Computed values

DD-PBE0 on HSE06 geometries predicts that a nearest-neighbor Ga_{Hf}–W_{Hf} pair in HfZrO₄ [Pc, No. 7] (polar orthorhombic phase, Hf and Zr in alternate (001) planes, charge 0, spin 1/2, about C1 symmetry, nucleus: Zr with 7 O at 2.06 to 2.27 Å, 3.39 Å from the atom with the most spin) (remark: hardly checked against measurements for such a metal; the isotropic part is numerically unsure by about 3 MHz; the isotropic part lacks core polarization) has a ⁹¹Zr isotropic hyperfine coupling constant of -8.81 MHz. DD-PBE0 on HSE06 geometries predicts that a nearest-neighbor Cl_{O}–Nb_{Zr} pair in monoclinic ZrO₂ [P2₁/c, No. 14] (charge +1, spin 1/2, on the O site with 3 Zr at a mean 2.09 Å, about C1 symmetry, nucleus: Zr with 7 O at 2.05 to 2.26 Å, 3.48 Å from the atom with the most spin) (remark: hardly checked against measurements for such a metal; the isotropic part is numerically unsure by about 3 MHz; the isotropic part lacks core polarization) has a ⁹¹Zr isotropic hyperfine coupling constant of -8.12 MHz. PBEsol on HSE06 geometries gives a nearest-neighbor F_{O}–P_{Si} pair in ZrSiO₄ [I4₁/amd, No. 141] (charge +1, spin 1/2, about Cs symmetry, nucleus: Zr with 7 O at 2.11 to 2.27 Å and 1 F at 2.23 Å, 3.53 Å from the atom with the most spin) (remark: this charge is never the stable one; the isotropic part is numerically unsure by about 3 MHz; the isotropic part lacks core polarization) a ⁹¹Zr isotropic hyperfine coupling constant of -9.59 MHz. DD-PBE0 on HSE06 geometries predicts that a nearest-neighbor Zr_{Hf}–Cuᵢ pair in baddeleyite-type HfO₂ (charge +2, spin 1/2, about C1 symmetry, nucleus: Zr with 7 O at 2.04 to 2.26 Å, part of the defect, 3.8 Å from the atom with the most spin) (remark: hardly checked against measurements for such a metal; the isotropic part is numerically unsure by about 3 MHz; the isotropic part lacks core polarization) has a ⁹¹Zr isotropic hyperfine coupling constant of -1.36 MHz.